{"compound": "Sb2Te3", "system": "recoiling Te atom, tetradymite structure, bonded to 3 Sb, 140-atom cell at 0 K, at r2SCAN+rVV10's lattice, kicked about 3° off [0001], 53° from pointing at a bonded neighbour, on a line that passes 2.3 Å from the Te atom 3.8 Å ahead, one trajectory after a recoil of 11.9 eV", "method": "r²SCAN molecular dynamics", "residual misplaced atom count (interstitial, shifted or anti-site)": 1, "number of atoms relocated to another lattice site of their own species": 0.00, "final distance of the primary recoil atom from its original lattice site [angstrom]": 0.0}